compound, symmetry, case, method, result
Be2C3, Pnnm, "+3.6% uniaxial strain along [010], other dimensions held", PBEsol, "energy relative to the unstrained cell 7.631 meV/atom; uniaxial stress, positive in tension 8.106 GPa"
monoclinic MgGeP₂O₈, "C2/m, #12", uniaxially strained by -1% along [001], r²SCAN, "energy relative to the unstrained cell 0.403 meV/atom; uniaxial stress, positive in tension -1.238 GPa"
monoclinic ordered CdS₀.₂₅Se₀.₇₅, "Pm, #6", ε_biax = +1.6% in the (001) plane, revTPSS, "energy relative to the unstrained cell 2.615 meV/atom; mean in-plane stress, positive in tension 1.025 GPa"
rhombohedral NaH₃N₃C₃O₃Cl, "R3m, #160", ε_biax = -0.75% in the (0001) plane, r2SCAN+D4, "energy relative to the unstrained cell 0.313 meV/atom; mean in-plane stress, positive in tension -0.512 GPa"
rhombohedral ordered Cd₀.₅Hg₀.₅Se₀.₅Te₀.₅, "R3m, #160", ε_biax = +1% in the (0001) plane, r²SCAN, "energy relative to the unstrained cell 1.536 meV/atom; mean in-plane stress, positive in tension 0.756 GPa"
PdSeO4, C2/c, +2.4% uniaxial strain along [100], PBEsol, "energy relative to the unstrained cell 0.494 meV/atom; uniaxial stress, positive in tension 0.450 GPa"
B8 magnesium telluride, -, sheared by +4.5% between the [11̄00] and [112̄0] axes, r²SCAN, energy relative to the unstrained cell 3.991 meV/atom; shear stress 1.080 GPa
Cs2KRbPt2C4, Cm, "-3% biaxial strain in the (010) plane, other dimensions held", PBEsol, "energy relative to the unstrained cell 30.15 meV/atom; mean in-plane stress, positive in tension -6.495 GPa"
rhombohedral ordered Mg₀.₈Zn₀.₂S₀.₆Se₀.₄, "R3m, #160", "(0001) plane strained biaxially by +1%, remaining dimensions unchanged", optPBE-vdW, "energy relative to the unstrained cell 1.734 meV/atom; mean in-plane stress, positive in tension 1.228 GPa"
trigonal YAlO₃ (yttrium orthoaluminate), "P3m1, #156", "(0001) plane strained biaxially by -3%, remaining dimensions unchanged", GAM, "energy relative to the unstrained cell 26.53 meV/atom; mean in-plane stress, positive in tension -10.94 GPa"
trigonal Na₂LiRhH₆, "P3̄m1, #164", "(0001) plane strained biaxially by +1.6%, remaining dimensions unchanged", PET-MAD-S 1.6 (machine-learned potential), "energy relative to the unstrained cell 1.101 meV/atom; mean in-plane stress, positive in tension 0.898 GPa"
triclinic CsVOBrCl₃, "P1, #1", ε_biax = -1% in the (100) plane, LDA, "energy relative to the unstrained cell 0.352 meV/atom; mean in-plane stress, positive in tension -0.228 GPa"